TaI3 on Si-terminated TaSi2(10-12)
functional: detailed balance with unit sticking on r²SCAN+rVV10//rev-vdW-DF2
remark: the same calculation in rev-vdW-DF2 missed its lab check on binding energies; the surface itself rearranges
desorption rate constant at 200 °C, log10(k/s⁻¹): -35.5
desorption rate constant at 300 °C, log10(k/s⁻¹): -26.1
desorption rate constant at 400 °C, log10(k/s⁻¹): -19.4